{"compound": "LiGaAsCl", "space_group": "I2_12_12_1, No. 24", "system": "at 3 GPa", "method": "DFT (PBE)", "d_max from As to its first coordination shell [angstrom]": 2.573, "relative change in volume ΔV/V0 [%]": -9.175}
{"compound": "Sc2ZrAs2S2", "space_group": "Pmmm, No. 47", "system": "+1.5% biaxial strain in the (010) plane", "method": "DFT (PBEsol)", "d_max from As to its first coordination shell [angstrom]": 2.690, "lattice strain Δd/d0 of the (010) planes [%]": -0.379}